Simulation summary

| compound | symmetry | system | theory | remark | electron affinity [eV] | measured |
|---|---|---|---|---|---|---|
| (111)-oriented Ca₂BiO₄ surface | Fd3̄m | outermost layer 2.5 O (out of 4 O), subsurface 3 Ca, from the bulk band edges | DFT-r2SCAN | - | 5.95 | - |
| (103)-oriented Ag₃InAl₂Se₆ surface | I4̄ | outermost layer 3 Ag, subsurface 2 Se, from the bulk band edges | DFT-HSE06 | - | 4.25 | - |
| (010)-oriented C₁₄H₁₃AgBF₄N₅ surface | P1̄ | outermost layer H (out of HF), subsurface F, F (out of HF) and H, from the bulk band edges | r2SCAN+rVV10 | - | 3.63 | - |
| (101̄1)-oriented RbTmS₂ surface | R3̄m | outermost layer a half-occupied layer of Rb, subsurface S, from the bulk band edges | r2SCAN+rVV10 | 4f levels left out | 1.80 | - |
| (011̄)-oriented Ba₂MoO₅ surface | P1 | outermost layer O (out of BaO), subsurface O, MoO, Ba (out of BaO) and O, from the bulk band edges | DFT-r2SCAN | - | 2.64 | - |
| lanthanum oxide iodide (LaOI) | P4/nmm | (001) surface plane, outermost layer I, subsurface La, from the bulk band edges | r2SCAN+rVV10 | - | 3.04 | - |
| (011)-oriented YMgInTe₃ surface | Cmcm | outermost layer Mg, subsurface Te, from the bulk band edges | r2SCAN+rVV10 | - | 3.34 | - |
| (111̄)-oriented ZrVO₄ surface | P2/c | outermost layer O, subsurface 2 O, from the bulk band edges | r2SCAN+U | - | 4.67 | - |
| BiCrO4F | C2/m | (110) surface, ending in F over O, from the bulk band edges | DFT-r2SCAN | - | 5.70 | - |
| (101̄7)-oriented LiErSe₂ surface | R3̄m | outermost layer a half-occupied layer of Li, subsurface Se, from the bulk band edges | DFT-r2SCAN | 4f levels left out | 3.21 | - |
| (0001)-oriented W₃MoSe₈ surface | P6̄m2 | outermost layer Se, subsurface Mo, from the bulk band edges | r2SCAN+rVV10 | - | 4.05 | - |
| Mg2B2O5 | P-1 | (10-1) surface, ending in O over Mg, from the bulk band edges | DFT-r2SCAN | - | 0.56 | - |
| (100)-oriented Ca₂Hf₃O₈ surface | C2/m | outermost layer Ca, subsurface 4 O, from the bulk band edges | DFT-HSE06 | - | -0.63 | - |
| Ca3AlN3 | P21/c | (010) surface, ending in 2 Ca over Ca, from the bulk band edges | DFT-HSE06 | - | -0.17 | - |
| La3NiInS7 | P63 | (10-10) surface, ending in S over S and La, from the bulk band edges | DFT-HSE06 | - | 3.26 | - |
| (100)-oriented KBaAsO₄ surface | Pnma | outermost layer Ba (out of BaO), subsurface O (out of BaO), K, O, 2 O, As, As, 2 O, O, K, BaO, BaO and K, from the bulk band edges | DFT-HSE06 | - | -0.51 | - |
| (110)-oriented Cd₂BeO₃ surface | Cmc2₁ | outermost layer CdBeO, subsurface O, from the bulk band edges | DFT-HSE06 | - | 4.30 | - |
| (011̄20)-oriented CdIn₄P₄S surface | R3m | outermost layer CdIn₄P₄S, subsurface CdIn₄P₄S, from the bulk band edges | r2SCAN+rVV10 | - | 4.40 | - |
| BaAl4O7 | Pnma | (010) surface, ending in BaO over Al, from the bulk band edges | DFT-r2SCAN | - | 0.99 | - |
| (001)-oriented BaLa₂Te₄ surface | Cmcm | outermost layer a half-occupied layer of BaTe, subsurface Te, from the bulk band edges | DFT-HSE06 | - | 4.20 | - |
| Cu2C3N3H5I2 | P-1 | (-111) surface, ending in HI over H, from the bulk band edges | r2SCAN+rVV10 | - | 2.75 | - |
| (101)-oriented PdH₂S₄O₁₄ surface | P2₁/c | outermost layer O (out of SO₃), subsurface H, SO (out of SO₃), a half-occupied layer of O, a half-occupied layer of O, O, a half-occupied layer of O, 2 O (out of SO₃), S, H, Pd, S, SO₂ (out of SO₃) and 2 O, from the bulk band edges | DFT-HSE06 | - | 5.06 | - |
| (010)-oriented La₄Ti₅Si₄O₂₂ surface | C2/m | outermost layer a half-occupied layer of Ti₂O₁₂, subsurface La₄Ti₃Si₄O₁₀, from the bulk band edges | r2SCAN+U | - | 3.55 | - |
| (110)-oriented CdSiAsP surface | I2₁2₁2₁ | outermost layer P, subsurface CdSi, from the bulk band edges | DFT-HSE06 | - | 3.72 | - |
| (110)-oriented Cu₂InAlSe₄ surface | I4̄ | outermost layer CuInSe₂, subsurface Se, from the bulk band edges | DFT-HSE06 | - | 4.30 | - |
| hafnium(IV) selenite (Hf(SeO₃)₂) | P2₁/c | (102̄) surface plane, outermost layer a half-occupied layer of HfSe₂, subsurface O, from the bulk band edges | DFT-HSE06 | - | 2.12 | - |
| (010)-oriented C₁₂H₁₀Eu₂O₁₆ surface | P1̄ | outermost layer O, subsurface O and EuH, from the bulk band edges | r2SCAN+rVV10 | - | 6.59 | - |
| (001)-oriented SrGeOSe₂ surface | P2₁2₁2₁ | outermost layer Se, subsurface Sr, from the bulk band edges | DFT-r2SCAN | - | 2.68 | - |
| cuprite (red copper oxide) | - | (111) surface plane, outermost layer O, subsurface 4 Cu, from the bulk band edges | DFT-HSE06 | - | 3.49 | Cu2O (Pn-3m): electron affinity 3.1 eV (approximate value) |
| (110)-oriented chalcopyrite copper aluminum selenide surface | - | outermost layer CuAlSe₂, subsurface CuAlSe₂, from the bulk band edges | DFT-HSE06 | - | 3.69 | - |
| (010)-oriented HgZn₃Se₄ surface | Pmn2₁ | outermost layer HgZnSe, subsurface Se, from the bulk band edges | r2SCAN+rVV10 | - | 4.68 | - |
| manganous ferrocyanide (Mn₂Fe(CN)₆) | P3̄1m | (112̄0) surface plane, outermost layer N (out of C₂N), subsurface a half-occupied layer of C, 2 N, 2 C (out of C₂N) and Mn₂Fe, from the bulk band edges | DFT-r2SCAN | - | 4.97 | - |